DFT results

Compound & Symmetry & System & Method & Result \\
\hline
CaAsSe$_{3}$ & P1 & I$_{\mathrm{Se}}$ defect (site 4 of 6), 1 in 18 & vdW-DF-cx & computed energy gap between occupied and unoccupied states 0.000 eV \\
Al$_{2}$Ta$_{3}$C & P4$_{1}$32 & Ni$_{\mathrm{Al}}$ defect, 1 in 16 & hybrid DFT (HSE06) & computed energy gap between occupied and unoccupied states 0.000 eV \\
In$_{2}$ScNaCl$_{6}$ & R3 & Te$_{\mathrm{Cl}}$ defect (next to 1 Na and 1 Sc), 1 in 18 & hybrid DFT (HSE06) & computed energy gap between occupied and unoccupied states 0.000 eV \\
ZrMnCu$_{2}$S$_{4}$ & Fmm2 & Cd$_{\mathrm{Cu}}$ defect, 1 in 8 & DD-r2SCANH & computed energy gap between occupied and unoccupied states 0.829 eV; total spin magnetic moment of the cell 1 μ_B; largest local spin magnetic moment μ$_{spin}$ 4.241 μ_B \\
Al$_{2}$MgSe$_{4}$ & P$\bar{4}$2m & V$_{\mathrm{Mg}}$[0] defect, 28-atom cell & hybrid DFT (HSE06) & computed energy gap between occupied and unoccupied states 1.398 eV; total spin magnetic moment of the cell 2 μ_B; largest local spin magnetic moment μ$_{spin}$ 0.299 μ_B \\
V$_{2}$CaO$_{5}$ & Pmmn & Al$_{\mathrm{V}}$ defect, 1 in 8 & DSH & computed energy gap between occupied and unoccupied states 3.716 eV; total spin magnetic moment of the cell 0.000 μ_B; largest local spin magnetic moment μ$_{spin}$ 0.824 μ_B \\
ordered In$_{0.25}$Ga$_{0.75}$As & Pm & - & vdW-DF-cx & computed energy gap between occupied and unoccupied states 0.054 eV \\
BaMnP2S8 & P-3 & Si substituting for P, 1 in 6 & hybrid DFT (HSE06) & computed energy gap between occupied and unoccupied states 0.000 eV; total spin magnetic moment of the cell 8 μ_B; largest local spin magnetic moment μ$_{spin}$ 3.600 μ_B \\
Si2Te & - & sheet & vdW-DF3-opt2 & computed energy gap between occupied and unoccupied states 0.000 eV \\
rock-salt indium mononitride & Fm$\bar{3}$m & F$_{\mathrm{N}}$ defect, 25% F & DFT (r2SCAN) & computed energy gap between occupied and unoccupied states 0.000 eV \\
L12 SnPd$_{3}$ & - & - & vdW-DF3-opt1 & computed energy gap between occupied and unoccupied states 0.000 eV \\
ordered Si$_{3.5}$Ge$_{2.5}$C & C2 & Ga$_{\mathrm{Si}}$ defect (site 2 of 4), 14.3% Ga & DFT (LDA) & computed energy gap between occupied and unoccupied states 0.000 eV \\